We ran r2SCAN meta-GGA on Ta5C4N (No. 194) and found that its net magnetic moment is 0.00 μB/atom.

When Tm3Pt2Ga9(010) (No. 71) is calculated with r2SCAN meta-GGA, the surface energy is 1.20 J/m2.

We ran DFT (PBEsol) on Ti3Ir2AlO (No. 227) and found that its net magnetic moment is 0.00 μB/atom.

We ran DFT (PBEsol) on Ti3As3Te (No. 217) and found that its bulk modulus is 89 GPa.

We ran r2SCAN+U on CuVO4 (No. 15) and found that its calculated least direct gap is 0.80 eV.

We ran DFT (PBEsol) on Cr8Mn (No. 139) and found that its volume is 11.1 Å³/atom.

We ran r2SCAN meta-GGA on ZrFe6Sn6 (No. 191) and found that its formation energy is -0.04 eV/atom.

When ordered K0.5Na0.5ZnP (No. 164) is calculated with HSE06 hybrid DFT, the calculated least direct gap is 1.89 eV.

We ran r2SCAN+rVV10 on TlHf2BTe2 (No. 164) and found that its formation energy is -0.66 eV/atom.

When Al2Cr4O9 (No. 165) is calculated with HSE06 hybrid DFT, the largest atomic moment is 2.44 μB and the lead of parallel spins over the best other order is -68 meV per magnetic atom.

When Pd2S (No. 164) is calculated with r2SCAN meta-GGA, the net magnetic moment is 0.00 μB/atom.

We ran r2SCAN, against HSE06's band edges on a H interstitial in BaAgCuTe2 (No. 129) and found that its formation energy of interstitial H⁺ at the valence-band top is 1.39 eV.

We ran HSE06 hybrid DFT on NaZn6Al17Te32 (No. 81) and found that its formation energy is -0.61 eV/atom.

When Be on Al's site in BeAl6As4Se4 (F-43m) is calculated with r2SCAN+rVV10, against HSE06's band edges, the defect's donor level, below the conduction-band bottom is 2.17 eV, the defect's acceptor level, above the valence-band top is 0.26 eV and the defect's deepest level, from the nearer band edge is 0.26 eV.

We ran r2SCAN meta-GGA on V6RhAl (Pm-3) and found that its volume is 13.4 Å³/atom.

When the (111) surface of LiZn3InS5 (P1) is calculated with r2SCAN meta-GGA, the surface energy is 0.59 J/m2.

When Li13Zn11N12 (P1) is calculated with r2SCAN meta-GGA, the bulk modulus is 121 GPa.

We ran r2SCAN, without spin-orbit coupling, over all directions on CuMgBeAlS4 (No. 7) and found that its mean electron effective mass is 0.44 m_e.

When Ba4GeO (No. 63) is calculated with r2SCAN meta-GGA, the formation energy is -1.18 eV/atom.

When ScHf2Ti6N11 (No. 12) is calculated with DFT (PBEsol), the volume is 10.9 Å³/atom.

We ran r2SCAN+U+rVV10 on CaNi7O14 (P-3) and found that its net magnetic moment is 0.00 μB/atom.

When NbPtAl(010) (No. 63) is calculated with r2SCAN meta-GGA, the work function is 4.43 eV.

We ran r2SCAN meta-GGA on K3TaO4 (No. 62) and found that its calculated band gap is 4.83 eV.

We ran r2SCAN meta-GGA on GaAl4P5 (Cmc21) and found that its bulk modulus is 90 GPa.

When Mg8AlV15O32 (No. 166) is calculated with r2SCAN+U, the net magnetic moment is 0.00 μB/atom.

When SrLaPTe (No. 129) is calculated with HSE06+D3, the formation energy is -1.81 eV/atom.

When the (013) surface of WPt2 (Immm) is calculated with DFT (PBEsol), the surface energy is 2.70 J/m2.

When Bi31TcAs16S32 (No. 6) is calculated with r2SCAN+rVV10 (remark: the magnetic order is undecided), the net magnetic moment is 0.03 μB/atom.

When the (001) surface of Ti3Ta4Ni19Te2 (P-4m2) (no spin) is calculated with r2SCAN meta-GGA, the work function is 4.55 eV.

We ran r2SCAN meta-GGA on ScSn (No. 63) and found that its volume is 23.7 Å³/atom.

We ran r2SCAN+U on Tl3Cu2AlMo4O16 (No. 122) and found that its formation energy is -1.76 eV/atom.

We ran r2SCAN+D4 on Nb2TeBr3 (No. 2) and found that its formation energy is -0.91 eV/atom.